crystal; symmetry; system; theory; ΔE_sub [eV]
orthorhombic ordered SnS1.5Te0.5; Ima2, no. 46; In replacing Sn (In_{Sn}) (next to 4 S and 2 Te), 1 of 8 replaced; PBE; -0.15